First-principles data

## rhombohedral ordered Mg0.75Zn0.25O [R-3m], neutral Mg-on-Zn antisite (Mg(Zn)), 32-atom cell, from the pure elements
SevenNet-0 (machine-learned potential) results
formation energy: -2.8 eV

## orthorhombic Zr2HfN3 [Immm], (0 0 1) surface, 19.3 Å film
GGA-PBEsol results
density of states within about 0.2 eV of the Fermi level: 0.387 states/eV per atom

## SnGe4 [Cm], neutral Sn vacancy, 30-atom cell, Ge-rich
r²SCAN results
remark: doubtful: it includes the strain energy of another functional's geometry
formation energy: 2.9 eV

## Al3AsSb2 [Imm2], (010) surface, 12.7 Å film
PBE0@PBE results
computed smallest direct gap: 2.259 eV

## monoclinic GaGdO3 [C2/m]
GGA-PBEsol results
lattice constant a: 12.83 Å
lattice constant b: 3.656 Å
lattice constant c: 5.795 Å
density: 6.735 g/cm³
mean distance to the nearest neighbour: 1.966 Å
β of the conventional cell: 94.17 °

## cubic HfOS [P213], (0 0 1) surface, 5.7 Å film
SevenNet-0 (machine-learned potential) results
surface energy: 1.2 J/m2

## monoclinic ordered In0.5Al0.375Ga0.125N [Pm]
LDA results
formation energy: -0.9 eV/atom

## rhombohedral Al2YLaO6 [R32], Si replacing Al (Si(Al)), 1 in 8
LDA results
remark: doubtful
net spin moment of the cell: 0.000 μB
largest spin moment on one atom: 0.000 μB